Computed values

At the CCSD(T)//ωB97X-D3(BJ) level, the gas-phase ion-pair formation e⁻ + PHCl2 → PHCl⁺ + Cl⁻ + e⁻ (remark: not checked against measurements) shows a thermodynamic threshold (T = 0 K) of 8.80 eV.
According to LAK on r2SCAN geometries, a Ga atom (bonded to 4 O; to 5 O without the defect; 2.54 Å from the defect) at an O vacancy holding one H (charge +1; as H on metal; the missing O was bonded to 3 Ga; nearest metals Ga at 1.7 Å, Ga at 1.9 Å, Ga at 2.5 Å, Ga at 3.1 Å and Ga at 3.5 Å) in Ga$_2$O$_3$ in the amorphous state (remark: such values missed their lab check; a learned potential made the glass) has a ⁷¹Ga quadrupole coupling C_Q (eQV_zz/h) of 46.4 MHz.
According to r2SCAN+rVV10, rutile TiO$_2$ with 1 Be substituting for Ti and 1 Be interstitial per 8 formula units (lowest-energy configuration found, zero stress, space group P1) (remark: not checked against measurements; the rutile cell is partly reconstructed) has an O contribution to the valence band maximum of 0.96, a fraction of Ti character at the bottom of the conduction band of 0.91 and a fraction of O character at the bottom of the conduction band of 0.09.
According to HSE06, oxygen vacancy with incorporated nitrogen near the interface between amorphous Al$_2$O$_3$ and the amorphous InGa$_3$Zn$_2$O$_8$ beneath it (in the amorphous InGa$_3$Zn$_2$O$_8$, 1.1 Å away from interface 1) (remark: one site in one model; a lower structure may be missing; includes a wider rearrangement of the stack; not checked against measurements) has an energy required to remove the N atom to a free neutral atom at fixed defect charge +2 of 2.37 eV.
At the CCSD(T)//PBE0-D3(BJ) level, the gas-phase reaction Ti(OEt)4 + SiH4 → TiH(OEt)3 + SiH3(OEt) (remark: not checked against measurements) shows a reaction enthalpy ΔH$_r$ at T = 298 K of 65.3 kJ/mol.
At the r2SCAN+rVV10 level, one Ti atom on free-standing pristine monolayer 1H-MoS2, at 6% biaxial tension (where it lands) (remark: this method missed its lab check) shows an out-of-plane distance from the centre plane of the sheet of 2.89 angstrom.
According to transition-state theory on HSE06-D3(BJ)//r2SCAN+rVV10, acetylacetone (enol) adsorbed on amorphous Si$_3$N$_4$, surface groups: 4.3 NH$_2$/nm² + 4.3 NH/nm² (1.16 nm² surface unit cell) (remark: not checked against measurements; one patch of a glass that a learned potential made; the slab has a lower form) has an activation energy for molecular desorption from the Arrhenius equation at 250 °C of 0.64 eV, a 150 °C rate constant for desorption as the intact molecule, as log10(k/s⁻¹) of 9.7, a 250 °C rate constant for desorption as the intact molecule, as log10(k/s⁻¹) of 11.2, a 350 °C rate constant for desorption as the intact molecule, as log10(k/s⁻¹) of 12.2 and a 450 °C rate constant for desorption as the intact molecule, as log10(k/s⁻¹) of 12.9.
According to HSE06 on r2SCAN geometries, an O atom (bonded to 3 In and 1 Zn; to 2 In and 1 Zn without the defect; 3.03 Å from the defect) at interstitial H (charge -1; as a hydroxyl; nearest metals In at 2.6 Å, In at 2.6 Å, Zn at 2.7 Å, In at 2.7 Å and In at 2.9 Å) in amorphous InZnO_x (In/Zn = 1/1) (remark: such values missed their lab check; a learned potential made the glass; it may ionize in a larger cell; metals trap two of the electrons, and in HSE06 such forms are almost never as stable as charge +1) has a NQCC C_Q for ¹⁷O of 1.96 MHz.
According to PBEsol, the band of the O-H stretch of OH bonded to Si (one mode per cell) at the reacting site after the step O-H* + MoO2Cl2 → O-MoO2Cl* + HCl on (2×1)-reconstructed Si(100) surface with each dimer capped by one OH and one H and all OH on the same side of the row (1.2 nm² supercell) (remark: not checked against measurements; the product may have lower forms; rough, from few k-points) has an in-plane IR intensity per cell (x + y) of 5.3 km/mol.
According to HISS, interstitial O in amorphous In-Ga-Zn oxide (In:Ga:Zn = 1:3:6) (at a site where it rests at charge 0 as a peroxide ion, with O bonded to Zn at 1.96 Å, Zn at 1.98 Å, and O bonded to Zn at 2.01 Å, Zn at 2.07 Å, Fermi level at the conduction band minimum, against ½O2) (remark: a learned potential made the glass; not checked against measurements, and a related check on crystals missed; one site in one model) has an E$_f$ (q = -2) of -2.38 eV.
According to transition-state theory with Eckart tunneling on ωB97M-V//ωB97X-D3(BJ), the gas-phase reaction Hf(CH3O)3Cp + SiH3NHSiH3 → Hf(N(SiH3)2)(CH3O)3 + CpH (second reactant: a molecular model of an imide bridge; surface modeled: silicon nitride) (remark: not checked against measurements) has a log10 of the reaction efficiency k/k$_{coll}$ at 100 °C in the high-pressure limit of -21.0, a log10 of the reaction efficiency k/k$_{coll}$ at 200 °C in the high-pressure limit of -18.2, a log10 of the reaction efficiency k/k$_{coll}$ at 300 °C in the high-pressure limit of -16.2 and a log10 of the reaction efficiency k/k$_{coll}$ at 400 °C in the high-pressure limit of -14.8.
At the HISS level, C$_{i}$ in α-quartz silica (M$_{tot}$ = 1 μ_B at q = +1, M$_{tot}$ = 0 μ_B at q = 0) (remark: one charge is never the lowest (negative U); the same atoms are lower as another defect; this method missed its lab check) shows an ε(+/0) − E$_v$ of 3.16 eV and an E$_c$ − ε(+/0) of 5.81 eV.
According to ωB97M-V//r2SCAN+rVV10, BuOH adsorbed on bare monoclinic WO3(001) (molecular adsorption, coverage 0.92 nm⁻²) has an energy of adsorption, negative when adsorption is favorable of -1.53 eV.
At the optB88-vdW//r2SCAN+rVV10 level, the reaction BuPO3H2 → O2P(OH)Bu* + H* (by O-H scission; BuPO3H2 = butylphosphonic acid) on Ru(0001) surface covered by disordered RuO$_2$ with 3.8 OH/nm² (Ru native-oxide model) (1.57 nm² surface unit cell) (remark: r2SCAN+rVV10 missed its lab check on barriers; a lower path may exist; a lower, reacted state exists; a structure isn't fully relaxed; its electronic state is in doubt; one patch of a glass that a learned potential made) shows an activation barrier relative to the adsorbed state of 0.35 eV.
According to CCSD(T)//PBE0-D3(BJ), the gas-phase reaction BiCl2(NHtBu) → BiCl2 + NHtBu (remark: not checked against measurements) has a bond dissociation energy at 298 K (as an enthalpy) of 224.0 kJ/mol.
According to LDA, Pca2₁ Hf$_{0.5}$Zr$_{0.5}$O$_2$ with 12.5% Sc on cation sites, compensated by vacancies on 3.12% of O sites (stress-free, one SQS (Hf$_{14}$Zr$_{14}$Sc$_4$O$_{62}$), homogeneous switching, polar layers become spacers and spacers become polar) (remark: not checked against measurements) has a polarization reversal barrier of 38.2 meV per formula unit, a relative energy of the reversed state (initial state = 0, dopants not redistributed) of 34.0 meV per formula unit and a P$_s$ = ΔP/2 along the c axis of 40.3 μC cm⁻².